Calculated properties

| compound | symmetry | theory | remark | mixing energy relative to YTaS$_6$ and YTaSe$_6$ in the Pm structure [meV per atom] |
|---|---|---|---|---|
| YTaSe2S4 | Pm | DFT-LDA | doubtful: it includes the strain energy of another functional's geometry | 13.95 |
| YTaSe3S3 | Pm | r2SCAN meta-GGA | doubtful: it includes the strain energy of another functional's geometry | 20.48 |